compound & symmetry & functional & remark & mixing energy relative to Sr2HfTiO6 and Pb2HfTiO6 in the I4/m structure [meV atom⁻¹] \\
\hline
TiHfPbSrO6 & I-4 & HSEsol & doubtful: it includes the strain energy of another functional's geometry & -0.673 \\